Calculations on Cr on Si's site in 3C-SiC in F-43m (3C polytype, charge +1, spin 1/2, about D2d symmetry, nucleus: Si with 4 C at 1.88 to 1.92 Å, 3.09 Å from the atom with the most spin, mean of 4 alike) with DD-PBE0 on HSE06 geometries (remark: the isotropic part lacks core polarization) yield a Si-29 contact hyperfine constant of -3.98 MHz and an A_dip(²⁹Si) (A∥ = A_iso + 2A_dip) of 0.78 MHz.